{"compound": "Ge dangling bond with three Ge back-bonds in the near-interface region of Ge(001) covered by GeO₂", "system": "1.5 Å into the Ge from interface 2, total charge +1, reaction: Ge-H + H on an anion → bare Ge + H2", "method": "HSE06", "remark": "one path at one site in one model; the reactants have a lower arrangement; not checked against measurements", "E(initial) w.r.t. isolated neutral DB + gas-phase H₂ + hole at E_VBM(Ge) [eV]": -0.66}
{"compound": "Ge dangling bond back-bonded to two Ge and one O near the HfO₂/Ge(001) interface", "system": "0.4 Å into the Ge from interface 2, the lower (001) face of Ge against HfO2, total charge +1, reaction: Ge-H + H on an anion → bare Ge + H2", "method": "HISS", "remark": "one path at one site in one model; the bonds that change differ from those named; may include a change elsewhere in the stack; not checked against measurements", "E(initial) w.r.t. isolated neutral DB + gas-phase H₂ + hole at E_VBM(Ge) [eV]": -2.57, "saddle-point energy measured from the separated neutral dangling bond, H₂ in vacuum and a hole at the valence band maximum of germanium [eV]": 0.05}
{"compound": "a Ge dangling bond (backed by two Ge and one O) near the interface of Al2O3 on Ge(001)", "system": "0.9 Å into the Ge from interface 1, the upper (001) face of Ge against Al2O3, total charge +1, reaction: Ge-H + H on an anion → bare Ge + H2", "method": "HSE06", "remark": "one path at one site in one model; the bonds that change differ from those named; not checked against measurements", "E(initial) w.r.t. isolated neutral DB + gas-phase H₂ + hole at E_VBM(Ge) [eV]": -1.17, "saddle-point energy measured from the separated neutral dangling bond, H₂ in vacuum and a hole at the valence band maximum of germanium [eV]": 0.64}
{"compound": "a Ge dangling bond (backed by three Ge) near the interface of SiO2 on Ge(001)", "system": "0.7 Å into the Ge from interface 1, total charge +1, reaction: Ge-H + H in a bond of the channel → bare Ge + H2", "method": "HSE06", "remark": "one path at one site in one model; not checked against measurements", "E(initial) w.r.t. isolated neutral DB + gas-phase H₂ + hole at E_VBM(Ge) [eV]": 0.30, "saddle-point energy measured from the separated neutral dangling bond, H₂ in vacuum and a hole at the valence band maximum of germanium [eV]": 1.17, "E_final − [E(isolated DB⁰) + E(H₂, gas) + E(h⁺ at Ge VBM)] [eV]": 0.42}